Simulation summary

Formula & Case & Functional & d$_{min}$(N_ads-Mo_surf) [Å] \\
\hline
HNEtMe adsorbed on bare Mo(110) & coverage 0.89 per nm², intact & rev-vdW-DF2 & 2.35 \\